Computed values

- LaAgTi2O6 (space group P4/mmm): DFT-PBEsol mean electron effective mass 0.61 m_e
- ordered TiS0.5Se1.5, freestanding sheet, at the lattice parameters of Sn2SSe3: DFT-r2SCAN (remark: doubtful) mean electron effective mass 1.27 m_e
- W3MoSe8 (space group Pmm2): vdW-DF (remark: doubtful) mean electron effective mass 0.76 m_e
- NaCa2Ta3O10 (space group P4/mmm): DFT-r2SCAN mean electron effective mass 0.43 m_e
- ordered Ga0.4Al0.6P0.4As0.6 (space group R3m, rhombohedral), +3% uniaxial deformation along [1-100]: DFT-PBEsol mean electron effective mass 0.13 m_e
- AlGa3In2N6 (space group Cm, monoclinic): DFT-PBE mean electron effective mass 0.12 m_e
- chalcopyrite lithium indium telluride: PBE+D3 mean electron effective mass 0.20 m_e
- Ti2PbSrO6 (space group P4/mmm, tetragonal): DFT (LDA) (remark: doubtful) mean electron effective mass 0.60 m_e
- ordered Ge2PBr0.5Cl0.5, freestanding sheet, uniaxial ΔL/L_0 = +6% along the in-plane direction orthogonal to a shortest lattice vector: DFT (LDA) mean electron effective mass 0.47 m_e
- BaAg2SnS4 (space group I222), +1% biaxial strain in the (001) plane, other dimensions held: DFT-r2SCAN mean electron effective mass 0.32 m_e
- LiVS3 (space group R3c): DFT-PBEsol mean electron effective mass 1.22 m_e
- NbTl3Se4 (space group I-43m, cubic): DFT-PBE mean electron effective mass 1.21 m_e
- ordered Sn0.2Si0.8C (space group Imm2, orthorhombic), ε_biax = +1% in the (001) plane, all other strains zero: GFN1-xTB (tight binding) (remark: doubtful) mean electron effective mass 0.46 m_e
- wurtzite-stannite Cu2MgSiSe4, -1.5% uniaxial deformation along [100]: DFT (LDA) mean electron effective mass 0.11 m_e
- ordered GaP0.4As0.6 (space group R3m, rhombohedral): DFT-PBEsol mean electron effective mass 0.07 m_e
- actinium iodide (AcI3) (space group P6_3/m, hexagonal): rev-vdW-DF2 mean electron effective mass 0.74 m_e
- InScLa2O6 (space group P2_1/c, monoclinic), (001) biaxial strain, ε = -2.4%: DFT-PBEsol mean electron effective mass 1.01 m_e
- LiAsF6 (space group R-3): DFT-PBEsol mean electron effective mass 1.12 m_e
- Zn5HgSe6 (space group Pm, monoclinic), (001) biaxial strain, ε = -1%: DFT-PBEsol mean electron effective mass 0.06 m_e
- Sc2YAlO6 (space group P-6m2): SCAN mean electron effective mass 0.63 m_e
- ordered Mo0.5W0.5S0.5Se1.5 (space group P3m1, trigonal), -1.5% uniaxial deformation along [0001]: DFT (LDA) (remark: doubtful) mean electron effective mass 0.55 m_e
- YGa4N5 (space group R-3m): DFT-PBEsol mean electron effective mass 0.23 m_e
- MgPbSe2 (space group R-3m, rhombohedral), at 1 GPa: DFT-PBEsol mean electron effective mass 0.24 m_e
- ordered Ga0.25Al0.75P0.5As0.5 (space group Pm, monoclinic), +2.4% uniaxial deformation along [001]: GLLB-SC mean electron effective mass 0.28 m_e